DFT results

nickel (No. 225), Au impurity on the (111) surface, surface: vicinal (332) (unreconstructed), step: B (close-packed, triangular microfacet), terrace width: 11.3 Å, line density: 1 Au/7.3 Å of step, site: substitutional Au_Ni (top layer, step foot)
functional: RPBE on rescaled PBEsol geometries
Au site moment, m(Au): 0.0 μ_B

added Au atom in a-Ti37Al27C36, seeded in the largest open-volume sites and relaxed, site-averaged
functional: r2SCAN
remark: a learned potential made the glass
atomic magnetic moment of Au at a local energy minimum: 0.0 μ_B
distance from Au to its nearest neighbor at rest: 2.43 Å